DFT results

Sr₂MnNi₃As₄ [#115] by r²SCAN => elastic constant C11 153 GPa, elastic constant C12 51.4 GPa, elastic constant C13 60.5 GPa, elastic constant C33 140 GPa, elastic constant C44 62.4 GPa, elastic constant C66 37.5 GPa
Sr₂IrCuGa₄ [#38] by r²SCAN => elastic constant C11 108 GPa, elastic constant C12 59.8 GPa, elastic constant C13 33.6 GPa, elastic constant C22 130 GPa, elastic constant C23 32.4 GPa, elastic constant C33 86.7 GPa